Computed values

At the r2SCAN level, diffusion of the pair of substitutional Ti and a vacancy on Ru sites along the Σ3 (112)[1-10] symmetric tilt grain boundary in CsCl-type RuAl (remark: not checked against measurements; the defect's lowest form includes an antisite, and might come apart; not relaxed in its magnetic state) shows a defect segregation energy with respect to bulk RuAl (negative = bound) of -0.95 eV.